{"compound": "ZB gallium monoarsenide", "system": "vanadium dopant on a gallium site, charge 0, spin 1, about Td symmetry, nucleus: V with 4 As at 2.47 Å, part of the defect and with the most spin", "method": "HSE06", "site spin magnetisation (Voronoi-cell integration) [electrons]": 2.196, "integrated s spin density inside the atomic PAW sphere [electrons]": 0.022, "site-projected net spin of p character (PAW sphere) [electrons]": 0.007, "integrated d spin density inside the atomic PAW sphere [electrons]": 1.996}
{"compound": "tetragonal rutile tin(IV) oxide", "system": "helium hopping between interstitial positions, path: the lowest for long-range travel along one line, charge 0", "method": "r²SCAN", "remark": "not checked against measurements", "lowest eigenvalue of the saddle-point elastic dipole tensor relative to the orientation-averaged ground state (positive for lattice expansion) [eV]": 0.2, "ΔP2 (ΔP1 ≤ ΔP2 ≤ ΔP3), principal values of the saddle-point elastic dipole minus the orientation-averaged ground-state dipole, positive = expansive [eV]": 0.9, "largest principal value of the saddle-point elastic dipole tensor relative to the orientationally averaged ground-state dipole tensor (positive for lattice expansion) [eV]": 0.9}
{"compound": "bare tetragonal SrTiO3(001), SrO-ended", "system": "ordered monolayer of the alcohol C4H10O (R-OH → RO* + H*, R = butyl, H* on a surface anion), 4.95 molecules per square nanometre, with 3 in the computational cell", "method": "BEEF-vdW on rev-vdW-DF2 geometries", "remark": "this kind of calculation missed its lab check; such changes were mostly too negative", "work function change upon coating (vacuum level shift, no band bending) [eV]": 1.98}
{"compound": "wurtzite zinc monoxide", "system": "aluminum dopant on a zinc site adjacent to a copper dopant on a zinc site (Al_Zn–Cu_Zn), charge +1, spin 1/2, about Cs symmetry, nucleus: Zn with 4 O at 1.96 to 1.97 Å, 3.28 Å from the atom with the most spin, mean of 2 alike", "method": "HSE06", "remark": "the isotropic part lacks core polarization", "isotropic hyperfine coupling constant of ⁶⁷Zn [MHz]": -1.25, "⁶⁷Zn anisotropic hyperfine constant b (A∥ = a + 2b) [MHz]": 0.18}
{"compound": "rhombohedral lanthanum aluminum oxide", "system": "strontium dopant on a lanthanum site adjacent to a hydrogen interstitial (Sr_La–H_i), ground-state configuration in each charge state", "method": "HSE06", "remark": "rough, as the host's stress is far from linear; depends on the cell's size; not checked against measurements", "ΔE^f (q = 0, hydrostatic, ΔV/V0 = -1.5%) [meV]": 58, "ΔE^f (q = 0, hydrostatic, ΔV/V0 = +1.5%) [meV]": -60}
{"compound": "dissociation of adsorbed CH3CH(CH3)OH into adsorbed CH3CH(CH3)O and H on F-precovered Rh(111) (9.9 F atoms per nm²)", "system": "simulation cell of 1.01 nm² in the surface plane", "method": "harmonic transition-state theory on optB88-vdW//rev-vdW-DF2", "remark": "the same calculation in rev-vdW-DF2 missed its lab check on clean surfaces' barriers; any barrier to entering the layer is left out; may be too fast, as any rise to the separated fragments isn't counted", "log10 of the reactive sticking probability at 300 °C, assuming no blocking by the layer": -3.6}
{"compound": "polar o-phase (Pca21) Hf0.5Zr0.5O2 (101) film with 4 layers of metal ions and vacuum on both sides", "system": "polar axis along c, alternating Hf and Zr planes, 3 H2O adsorbed on each surface and 1 H⁺ transferred from the positive to the negative surface per 37 Å² cell", "method": "PBEsol on r²SCAN+rVV10 geometries", "remark": "not checked against measurements; the bare film is only metastable", "total adsorption energy E_ads of H2O per cell, referenced to the clean film (negative = exothermic) [eV]": -8.655}
{"compound": "amorphous In-Ga-Zn oxide (In:Ga:Zn = 2:1:3)", "system": "Zn atom (neighbours O at 1.91, 1.96, 2.02 and 2.11 Å; nearest metal Zn at 2.77 Å; 2.35 Å from the defect) at interstitial H (charge +1; as a hydroxyl; nearest metals Zn at 2.2 Å, Zn at 2.4 Å, Zn at 2.4 Å, Zn at 2.5 Å and Zn at 3.2 Å)", "method": "HSE06 ΔSCF on r²SCAN geometries", "remark": "not checked against measurements; a learned potential made the glass; includes a lasting rearrangement of the glass; without the cell's charged background, about 0.2 eV higher per unit of positive charge", "XPS chemical shift ΔEb of the Zn 2p level relative to its mean in the defect-free film [eV]": 0.39}